the aqueous equilibrium [Ru(OH)4(H2O)2] + HSO4⁻ + H⁺ ⇌ [RuO(SO4)(H2O)4] + H2O, ligand, in any protonation state: sulfate by ωB97M-V/SMD//B3LYP-D4 with no outer waters and a literature proton hydration energy (remark: not checked against measurements, and ωB97M-V/SMD's mean absolute error on binding constants is 9.3 log units) → log K at 25 °C 6.9, standard reaction free energy ΔG° at 25 °C -39.6 kJ mol⁻¹
the aqueous equilibrium [TiO(H2O)5]²⁺ + C9H7NO ⇌ [TiO(C9H7NO)(H2O)4]²⁺ + H2O, ligand, in any protonation state: 8-hydroxyquinolinate by ωB97M-V/C-PCM//B3LYP-D4 with no outer waters (remark: not checked against measurements, and ωB97M-V/SMD's mean absolute error on binding constants is 9.3 log units) → log K at 25 °C 4.9
reaction [VO(OH)₃] + C₆H₈O₇ ⇌ [VO(C₆H₆O₇)(OH)(H₂O)] + H₂O in aqueous solution, ligand, in any protonation state: citrate by PBE0-D3(BJ)/SMD//B3LYP-D4 with 12 explicit outer waters (remark: not checked against measurements, and ωB97M-V/SMD's mean absolute error on binding constants is 2.5 log units) → log K at 25 °C 2.4
reaction [MoO₄]²⁻ + C₆H₆O₃ ⇌ [MoO₃(C₆H₅O₃)(OH)]²⁻ in aqueous solution, ligand, in any protonation state: maltolate by DLPNO-CCSD(T)/CBS//B3LYP-D4 plus ωB97M-V/SMD solvation with no outer waters (remark: not checked against measurements, and ωB97M-V/SMD's mean absolute error on binding constants is 9.3 log units) → log K at 25 °C -3.8